Computed values

Q: What does PBEsol+DMFT give for Hf2MnCo3 in R-3m, no. 166?
A: The largest screened d-shell local moment in the paramagnetic phase is 2.077 μ_B and the largest instantaneous d-electron local moment is 2.734 μ_B.

Q: What does PBEsol+DMFT give for a film with its surfaces parallel to the (110) planes of CoGaGe (approximately 10 Å thick, indexed in the ordered unit cell, with Fe on the outermost Co sites)?
A: The largest screened d-shell local moment in the paramagnetic phase is 1.371 μ_B, the largest instantaneous d-electron local moment is 2.086 μ_B and the m*/m_band is 2.123.

Task: estimate the PBEsol+DMFT result for Au substituting for Ni (site 3 of 3) in PtNi3O6 in R3 (1 in 12) (remark: doubtful: the result may have an error that comes from the set-up or the analysis).
Answer: largest screened d-shell local moment in the paramagnetic phase 1.779 μ_B and largest instantaneous d-electron local moment 1.858 μ_B

Q: What does PBEsol+DMFT give for Ni2B2ClF9 in P1 (close pair) (remark: not the ground state)?
A: The largest screened d-shell local moment in the paramagnetic phase is 1.939 μ_B and the largest instantaneous d-electron local moment is 1.954 μ_B.

Q: What does PBEsol+DMFT give for NiSnO3 in R-3, no. 148?
A: The largest screened d-shell local moment in the paramagnetic phase is 1.887 μ_B and the largest instantaneous d-electron local moment is 1.919 μ_B.

Q: What does PBEsol+DMFT give for Ni2Pd2CuAg in P-1, no. 2?
A: The largest screened d-shell local moment in the paramagnetic phase is 0.660 μ_B, the largest instantaneous d-electron local moment is 1.034 μ_B and the m*/m_band is 3.440.

Task: estimate the PBEsol+DMFT result for ruthenium on a lattice site (RuAl) in Al in I4/mmm, no. 139 (Ru doping level: 6.25%).
Answer: largest screened d-shell local moment in the paramagnetic phase 0.114 μ_B and largest instantaneous d-electron local moment 1.431 μ_B

Task: estimate the PBEsol+DMFT result for a (0001) slab of MnFe2Ni2 in R-3m, no. 166 (4.0 Å thick film).
Answer: largest screened d-shell local moment in the paramagnetic phase 3.699 μ_B and largest instantaneous d-electron local moment 3.817 μ_B